Calculations on aqueous Si-Ge scission with OH⁻ as the etching species (SiF3-GeH3 cluster for SiGe) (with 3 extra explicit water molecules and 1 M etchant, via an associative route) with ωB97M-V/SMD//B3LYP-D4 (remark: this method missed its lab check) yield an electronic energy of the fourth intermediate relative to the separated reactants (with the bond broken and a new group on the center) of -116.2 kJ/mol, an electronic energy of the fifth transition state relative to the separated reactants (H transfer) of -108.9 kJ/mol and an electronic energy of the post-reactive complex measured from the reactants at infinite separation of -236.5 kJ/mol.